GGA-PBEsol run on WRuO4 (space group Cmmm), at 8 GPa finished: a-axis lattice constant = 6.709 Å, cell length b = 6.779 Å, lattice constant c = 2.748 Å, crystal density = 9.270 g/cm³, mean nearest-neighbor separation = 1.936 Å, average nearest-neighbor distance at the 6-coordinate Ru site = 1.985 Å